crystal & symmetry & theory & remark & formation energy per atom [eV atom⁻¹] \\
\hline
La4B2O3N2 & Cm, No. 8 & TPSS & doubtful: it includes the strain energy of another functional's geometry & -2.07 \\
La3Pd3Ge & Imm2, No. 44 & PBEsol & - & -0.81 \\
Mg5NiZn4 & P4/mmm, No. 123 & LDA & doubtful: it includes the strain energy of another functional's geometry & -0.09 \\
SrCaCu4Al6 & P6/mmm, No. 191 & r²SCAN & - & -0.33 \\
HfTiSiGeO8 & Imm2, No. 44 & HSE06 & - & -2.77 \\
US2O9 & P-1, No. 2 & PBEsol & - & -1.90 \\
C40 tantalum digermanide & - & PBEsol & - & -0.32 \\
Ti3MoAl2 & P-3m1, No. 164 & r²SCAN & - & -0.43 \\